First-principles data

tetragonal Pb4ZrTi3O12 (I4mm, tetragonal), titanium-site vacancy (VTi), site 2a: 0 0 0.77; r2SCAN with HSE06 band edges; (0/4-) CTL above the VBM 0.61 eV; (0/4-) CTL below the CBM 2.72 eV
rhombohedral Bi2Se2S (R3m, rhombohedral), sulfur-on-bismuth antisite (SBi), site 3a: 0 0 0.2; DFT-HSE06; (+/-) CTL above the VBM 0.58 eV; (+/-) CTL below the CBM 0.53 eV
monoclinic AgCuGa2Te2Se2 (C2, monoclinic), fluorine at the selenium position (FSe); DFT-HSE06; (+/-) CTL above the VBM 0.83 eV; (+/-) CTL below the CBM 0.36 eV
BaSn2O2(OH)2 (P21/m), H vacancy, site 2e at 0.7 0.25 0.78; r2SCAN+rVV10 with HSE06 band edges (remark: further charges may be stable); (+/0) CTL above the VBM 0.59 eV; donor ionization energy (+/0) 2.06 eV; acceptor ionization energy (0/-) 0.70 eV; (0/-) CTL below the CBM 1.95 eV
Ba2SrWO6 (C2/m), Mn on W's site; r2SCAN with HSE06 band edges; (+/0) CTL above the VBM 1.07 eV; donor ionization energy (+/0) 3.23 eV; acceptor ionization energy (0/-) 1.23 eV; (0/-) CTL below the CBM 3.07 eV; (-/2-) CTL above the VBM 1.54 eV; (-/2-) CTL below the CBM 2.76 eV
tetragonal CuGa2AsSe2 (I-4m2, tetragonal), nitrogen at the selenium position (NSe); DD-RSH-CAM; acceptor ionization energy (0/-) 0.63 eV; (0/-) CTL below the CBM 0.56 eV
monoclinic GeP, hydrogen interstitial (H_i); DFT-HSE06; (+/-) CTL above the VBM 0.87 eV; (+/-) CTL below the CBM 0.24 eV
a-Ti33.33O66.67 (at.%), boron interstitial (B_i), site average; DFT-HSE06 (remark: this method failed its lab check; a learned potential made the glass; the carrier often lies away from the defect); (3+/2+) CTL above the VBM 3.32 eV; (3+/2+) CTL below the CBM 0.92 eV; (2+/+) CTL above the VBM 3.55 eV; (2+/+) CTL below the CBM 0.69 eV; (3+/+) CTL above the VBM 3.43 eV; (3+/+) CTL below the CBM 0.81 eV
tetragonal ZrSiO4 (I4_1/amd, tetragonal), complex formed by fluorine at the oxygen position and fluorine at the oxygen position (FO–FO); PBE0 (remark: the host may rearrange around F_O–F_O(-1)); (-/2-) CTL above the VBM 6.64 eV
zinc blende GeSi (F-43m, cubic), lanthanum at the germanium position (LaGe); DFT-HSE06; (+/0) CTL above the VBM 0.30 eV; donor ionization energy (+/0) 0.79 eV; acceptor ionization energy (0/-) 0.40 eV; (0/-) CTL below the CBM 0.70 eV
Cd3O2S (Cc), O vacancy, site 4a at 0.41 0.26 0.64; r2SCAN with HSE06 band edges (remark: further charges may be stable); (2+/+) CTL above the VBM 1.09 eV; (2+/+) CTL below the CBM 0.05 eV; (+/0) CTL above the VBM 1.13 eV; donor ionization energy (+/0) 0.01 eV
stannite CuZn2InS4 (I-42m, tetragonal), sulfur-site vacancy (VS); DD-RSH-CAM; (2+/0) CTL above the VBM 0.91 eV; (2+/0) CTL below the CBM 1.80 eV
monoclinic Na2Ge3P3 (C2/m, monoclinic), phosphorus-site vacancy (VP), 4i site at (0.25, 0, 0.8); DFT-HSE06; (+/0) CTL above the VBM 0.23 eV; donor ionization energy (+/0) 1.50 eV; acceptor ionization energy (0/-) 0.65 eV; (0/-) CTL below the CBM 1.07 eV
ullmannite-type IrSbSe, selenium-site vacancy (VSe); DFT-HSE06; (2+/+) CTL above the VBM 0.44 eV; (2+/+) CTL below the CBM 1.46 eV; (+/0) CTL above the VBM 0.53 eV; donor ionization energy (+/0) 1.38 eV
Ge, yttrium on a lattice site (YGe); r2SCAN with HSE06 band edges (remark: further charges may be stable); (+/-) CTL above the VBM 0.03 eV; (+/-) CTL below the CBM 0.74 eV
In3AlAs4 (P-43m), Al vacancy; DFT-HSE06 (remark: further charges may be stable); (3+/+) CTL above the VBM 0.24 eV; (3+/+) CTL below the CBM 0.79 eV; (+/2-) CTL above the VBM 0.74 eV; (+/2-) CTL below the CBM 0.29 eV; (2-/3-) CTL above the VBM 0.86 eV; (2-/3-) CTL below the CBM 0.17 eV
gamma-Ge3N4 (Fd-3m, cubic), phosphorus at the nitrogen position (PN); r2SCAN with HSE06 band edges (remark: further charges may be stable); (4+/0) CTL above the VBM 1.22 eV; (4+/0) CTL below the CBM 2.22 eV
orthorhombic Ca2Si, carbon at the silicon position (CSi); DD-RSH-CAM (remark: further charges may be stable); (+/0) CTL above the VBM 0.08 eV; donor ionization energy (+/0) 0.59 eV
AgBiS2 (R-3m), S vacancy; DFT-HSE06 (remark: further charges may be stable); (2+/0) CTL above the VBM 0.61 eV; (2+/0) CTL below the CBM 0.49 eV
a-W25O75 (at.%), chromium at the tungsten position (CrW), site average; DFT-r2SCAN (remark: the same calculation in HSE06 failed its lab check; a learned potential made the glass); (2-/3-) CTL above the VBM 2.12 eV; (3-/4-) CTL above the VBM 2.70 eV
tetragonal HfZr3O8 (I-42m, tetragonal), niobium at the zirconium position (NbZr), Wyckoff position 4d (0, 0.5, 0.25); r2SCAN with HSE06 band edges; (+/0) CTL above the VBM 4.25 eV; donor ionization energy (+/0) 1.58 eV; (0/-) CTL below the CBM 1.17 eV
MgCdO2 (Cm), Fe on Mg's site, site 2a at 0.26 0 0.76; r2SCAN with HSE06 band edges (remark: further charges may be stable; Its formation energy is below zero at every Fermi level, so either the crystal takes up this defect in bulk, or a competing phase that would limit it isn't listed); (2+/+) CTL above the VBM 0.11 eV
rhombohedral Mg2BrCl3 (R-3m, rhombohedral), bromine self-interstitial (Br_i); r2SCAN+rVV10 with HSE06 band edges; acceptor ionization energy (0/-) 2.63 eV
triclinic CsCa(N3)3·H2O (P-1, triclinic), hydrogen-site vacancy (VH), 2i site at (0.03, 0.54, 0.31); DFT-HSE06 (remark: further charges may be stable); (+/-) CTL above the VBM 1.36 eV; (+/-) CTL below the CBM 4.05 eV